* ZnBa2TeF4 in Pm: r²SCAN volume 20.9 Å³/atom
* VTi3C4 in Cmmm: r²SCAN volume 9.8 Å³/atom
* ScWN3 in R3c: r²SCAN volume 11.6 Å³/atom
* Rh2BeO4 in Fd-3m: r²SCAN volume 9.6 Å³/atom
* Cu5KS3 in C2/c: r²SCAN volume 17.8 Å³/atom
* thulium hafnate in P1: HSE06 volume 12.4 Å³/atom
* Ni3CrO4(SeO4)2 in P-1: r2SCAN+rVV10 volume 11.3 Å³/atom
* PbCa3Sr4S8 in R-3m: r2SCAN+rVV10 volume 25.5 Å³/atom